Simulation summary

r2SCAN+rVV10 gives one CH4 molecule in densified vitreous SiO2 (at the bottleneck of one simulation cell, within a ring of 10 Si and 10 O, centered 2.04 Å from the nearest atom of the unperturbed glass, shortest contact H···O 2.18 Å) (remark: not checked against measurements; the glass is a bond-switching model) a barrier to permeation (highest point of the easiest path through the glass, relative to the free gas) of 2.02 eV, a barrier to diffusion (highest point of the easiest path through the glass, relative to the lowest site) of 2.24 eV and a zero-point correction to the barrier to permeation of 0.15 eV. r2SCAN meta-GGA predicts that interfacial Mn in the Mo(110)/Si3N4(0001) coincidence interface (beta polymorph of Si3N4) (1 solute per 1.05 nm², 15:2 surface unit cell match, twist angle 19.5°, Si3N4 strain 3.6% and 1.5%) (remark: not checked against measurements; an idealized interface, with no sites tried inside the Si3N4; the fracture surfaces are metastable; includes a transfer of charge that parted faces wouldn't have) has a free-surface segregation energy from a substitutional site in bulk Mo (negative if bound) (solute on the Si3N4 fracture surface) of -1.64 eV. HSE06-D3(BJ) predicts that the band of the Si-N stretch of NH2 bonded to Si (mixed with the motion of the slab's own bonds; 3 modes per cell) on NH2/NH-terminated β-Si3N4(10-10) (4.5 NH2 nm⁻², 4.5 NH nm⁻²) (1.3 nm² surface cell) (remark: not checked against measurements) has an infrared intensity (per cell, field normal to the surface) of 230 km/mol. HSE06 hybrid DFT predicts that a Si atom (bonded to 4 O at 1.60 to 1.62 Å; 6.4 Å into the amorphous SiO2 from the interface) in a stack of amorphous SiO2 film on a β-Ga2O3(010) substrate (remark: one small model of the interface) has an intrinsic-atomic-orbital (IAO) charge of Si (ground state) of 1.85 e. CCSD(T)//ωB97X-D3(BJ) predicts that the unimolecular decomposition of AlHF(g) to AlF(g) and H(g) (remark: not checked against measurements) has a bond dissociation energy at 0 K of 1.37 eV. HSE06 hybrid DFT predicts that Mg at the Ge position in ordered Ge0.25Si0.75 (No. 115) (ordered alloy) (remark: this method missed its lab check) has a highest stable charge of 0.00 e. transition-state theory on optB88-vdW//r2SCAN+rVV10 gives the reaction SiMe3(NMe2) → C5H14NSi* + H* (by C-H scission; SiMe3(NMe2) = (dimethylamino)trimethylsilane) on Ru(0001), with a full layer of H in fcc hollows (1.01 nm² cell, gas at 10 Pa) (remark: r2SCAN+rVV10 missed its lab check on sticking probabilities; a structure isn't fully relaxed; another reaction may be faster; assumes that the H is carried off; the saddle may be that of another motion) a log10 of the net rate per site in s⁻¹, ignoring competing reactions (150 °C) of -8.1, a log10 of the net rate per site in s⁻¹, ignoring competing reactions (250 °C) of -6.7, a log10 of the net rate per site in s⁻¹, ignoring competing reactions (350 °C) of -5.8 and a log10 of the net rate per site in s⁻¹, ignoring competing reactions (450 °C) of -5.0. r2SCAN+rVV10 gives a surface Al atom (bonded to F and 3 O; 1.6 Å below the adsorbate-free surface's top heavy atom) beside intact adsorbed EtSH on amorphous Al2O3 with 7.2 F per nm² (coverage 0.90 per nm²) (remark: one small patch, and a learned potential made the glass; the surface is metastable, as it has a lower form; a bond of the surface opens) a bond length Al-F of 1.65 Å, a shortest bond length Al-O of 1.77 Å and a longest bond length Al-O of 1.86 Å. DFT-LDA gives the polar Pca2₁ phase of HfO2 with 3.12 cat.% Ba and compensating vacancies on 1.56% of O sites ((001) film, +1% biaxial strain, one Hf31BaO63 SQS) (remark: not checked against measurements) a mean static permittivity (at fixed strain) of 22.4, a static permittivity normal to the film (at fixed strain) of 22.5, a mean optical permittivity of 5.13, a static permittivity along the long axis a (at fixed strain) of 20.3, a static permittivity along b (at fixed strain) of 24.3 and a static permittivity along the polar axis c (at fixed strain) of 22.5. r2SCAN+rVV10 predicts that one CO2 molecule in phosphosilicate glass (P/Si molar ratio 0.125, simulated as Si32P4O74) (saddle point at the diffusion bottleneck in one simulation cell, ring of 7 Si + 1 P + 8 O, center 2.04 Å from the nearest unperturbed host atom, closest contact d(C–O) = 2.48 Å) (remark: the glass is a bond-switching model) has a Bader charge of the molecule of -0.04 e, a longest bond length in the molecule of 1.169 Å, a largest displacement of an atom of the glass of 0.65 Å and a strain energy of the glass of 0.63 eV. HSE06 on r2SCAN geometries predicts that an O atom (bonded to 1 In and 2 Ga; 1.70 Å from the defect) at interstitial H (charge -1; as a hydroxyl; nearest metals Ga at 2.5 Å, Ga at 2.5 Å, Ga at 2.5 Å, In at 2.5 Å and Ga at 3.1 Å) in In-Ga-O in the amorphous phase (In:Ga at. ratio 1:1) (remark: such values missed their lab check; a learned potential made the glass; metals trap two of the electrons, and in HSE06 such forms are almost never as stable as charge +1; includes a lasting rearrangement of the glass; the sign means little, as η is near 1) has a quadrupole coupling C_Q of ¹⁷O of 3.90 MHz. transition-state theory on rev-vdW-DF2//r2SCAN+rVV10 predicts that the reaction HfCp2Cl2 → Hf(C5H5)2Cl* + Cl* (HfCp2Cl2 = dichlorobis(cyclopentadienyl)hafnium) on hydroxylated m-ZrO2(-111), bridging OH coverage 4.5 nm⁻² (at a gas pressure of 10 Pa, in a 1.33 nm² simulation cell) (remark: this method missed its lab check on sticking probabilities; includes a rearrangement of the surface) has a Arrhenius activation energy of the reaction from the adsorbed state (250 °C) of 0.18 eV, a log10 of the rate constant of the reaction from the adsorbed state in s⁻¹ (250 °C) of 10.5 and a log10 of the forward rate per site in s⁻¹, ignoring the reverse reaction (250 °C) of 4.1.